Computed values

Formula & System & Functional & Remark & Result \\
\hline
cyclo[CH$_{2}$CH$_{2}$CH$_{2}$CH$_{2}$CH](ads) → cyclo[CH$_{2}$CH$_{2}$CH$_{2}$CHCH](ads) + H(ads) over Al-terminated NiAl (100) & - & optB88-vdW//rev-vdW-DF2 & not checked against measurements & reaction energy (each species adsorbed separately) -0.53 eV \\
reaction Co(tmeda)(C2H5)Cl* → Co(tmeda)Cl* + C2H5* on Co(0001) & tmeda: tetramethylethylenediamine & r²SCAN+rVV10//rev-vdW-DF2 & this method puts whole depositions too far uphill; a pose with a barely broken bond is lower & reaction energy (each species adsorbed separately) -0.98 eV \\
surface reaction BH$_{2}$OC(CF$_{3}$)(CHC(CF$_{3}$)(O))(ads) → hfac(ads) + BH$_{2}$(ads) on Rh(100) & hfac: hexafluoroacetylacetonate & RPBE//rev-vdW-DF2 & not checked against measurements; a lower, chelated state may have been missed & reaction energy (each species adsorbed separately) -0.63 eV \\
reaction NH$_{2}$* + O* → NH* + OH* on the Hf/N-terminated HfN(100) surface & - & RPBE//rev-vdW-DF2 & not checked against measurements & reaction energy (each species adsorbed separately) 0.35 eV \\
splitting of chemisorbed COH into adsorbed CO and a hydrogen adatom on Al-terminated Ni$_{2}$Al$_{3}$(10$\bar{1}$1) & - & optB88-vdW//rev-vdW-DF2 & not checked against measurements & reaction energy (each species adsorbed separately) -0.71 eV \\
surface reaction CH$_{3}$CH$_{2}$I(ads) → C$_{2}$H$_{5}$(ads) + I(ads) on Cp-covered Ir(111) (1.9 Cp nm⁻²) & 1.61 nm² cell & r²SCAN+rVV10//rev-vdW-DF2 & not checked against measurements; the layer has a lower arrangement that the search missed & reaction energy (each species adsorbed separately) -1.56 eV \\
otherwise clean InSb(110) & reaction CH3* + H* → CH4(g) (recombinative desorption) at two top atoms that face each other across a trough (In-CH3 and Sb-H), 1.80 nm² cell & rev-vdW-DF2//r²SCAN+rVV10 & not checked against measurements & reaction energy (to the separated products) -1.08 eV; reaction energy (to the adsorbed products, before desorption) -1.22 eV; desorption energy of the gaseous product 0.14 eV \\
reaction H2O* + O* → 2 OH* on Si-terminated NbSi2(10-12) precovered with 13.7 O per nm² & 1.53 nm² cell & rev-vdW-DF2 & not checked against measurements; the surface itself rearranges; the layer rearranges into a lower form than its reference; the layer rearranges into a higher form than its reference, and a lower one may exist; the layer has a lower arrangement that the search missed; may include a further rebuilding of the surface & reaction energy (each species adsorbed separately) -2.77 eV \\
PSG with a 1:8 P:Si atomic ratio (modeled as Si$_{32}$P$_{4}$O$_{74}$) & reaction P-O + CH3OH → P-OCH3 + H-O of one molecule with one P-O bond, lowest found in a search over such bonds & rev-vdW-DF2 on r²SCAN+rVV10 geometries & the same calculation in r2SCAN+rVV10 missed its lab check on reaction energies; the glass is a bond-switching model & reaction energy (from the free gas and the empty glass, negative if favourable) -0.74 eV \\
the reaction CH3OH* → CH3O* + H* on Ru(0001) precovered with 1.3 (Cp) per nm² & 1.59 nm² cell & rev-vdW-DF2 & not checked against measurements & reaction energy (each species adsorbed separately) -0.68 eV \\
AlH$_{3}$Cl* → AlH$_{2}$Cl* + H* step on a θ-CuAl$_{2}$(101) slab with mixed Al/Cu termination & - & rev-vdW-DF2 & this method puts whole depositions too far uphill & reaction energy (each species adsorbed separately) -0.37 eV \\
Si(110) with one H on each top Si atom & etch step Cl(g) → Cl (on the site's own Si), with the surface's Si-Si parted (the first reaction of Cl• near the Si-Si chain bond of (*Si)(*SiH)2SiCl), 1.25 nm² cell & r²SCAN+rVV10 & not checked against measurements; without the halogen atom's spin-orbit coupling & reaction energy (from the separated reactants to the product) -1.73 eV \\
reaction SiN(C(CH3)(NCH3))(CH3)* → Me-amd* + Si* on Ni/Si-terminated NiSi(010) (axes b < a < c) & Me-amd: N,N'-dimethylacetamidinate & rev-vdW-DF2 & not checked against measurements & reaction energy (each species adsorbed separately) -0.44 eV \\
the reaction Al(C2H5)Cl2* → Al(C2H5)Cl* + Cl* on Al/Ru-terminated RuAl(110) & - & r²SCAN+rVV10//rev-vdW-DF2 & this method puts whole depositions too far uphill; the slab's lower magnetic state isn't used & reaction energy (each species adsorbed separately) 0.13 eV \\
elementary step Si$_{2}$H$_{6}$* → SiH$_{3}$SiH$_{2}$* + H* on the Si-terminated (10$\bar{1}$2) surface of TaSi$_{2}$ at a preadsorbed Si coverage of 11.8 nm⁻² & 1.53 nm² cell & rev-vdW-DF2 & not checked against measurements & reaction energy (each species adsorbed separately) -1.18 eV \\
reaction NiCl$_{2}$* → NiCl* + Cl* on Ni-terminated δ-Ni$_{2}$Si(100) (axes b < a < c) precovered with 13.4 Si per nm² & 1.05 nm² cell & RPBE//rev-vdW-DF2 & this method puts whole depositions too far uphill; the surface itself rearranges; it may split as it lands & reaction energy (each species adsorbed separately) -0.80 eV \\